Simulation summary

Compound, Functional, Remark, Bond dissociation energy at 0 K [eV]
the gas-phase dissociation InMe2I → InMeI + CH3, ωB97M-V//ωB97X-D3(BJ), not checked against measurements, 2.66
the gas-phase dissociation Se(SiMe3)2 → Se(SiMe3) + SiMe3, ωB97M-V//ωB97X-D3(BJ), not checked against measurements, 3.59